DFT results

Formula & Case & Theory & Remark & Result \\
\hline
InGaZnO$_{4}$ in a low-density amorphous state at 5.53 g/cm³ & 24 Ga atoms, pristine structure from quench run 4 & r²SCAN & not checked against measurements; a learned potential made the glass & mean initial-state Ga 1s binding-energy shift (of the 22 bonded to 4 O, relative to the mean of all) 0.02 eV \\
a-In–Ga–Zn–O with cation ratio In:Ga:Zn = 1:1:2 & 18 Ga atoms, pristine structure from quench run 6 & r²SCAN & not checked against measurements; a learned potential made the glass & mean initial-state Ga 1s binding-energy shift (of the 16 bonded to 4 O, relative to the mean of all) 0.01 eV \\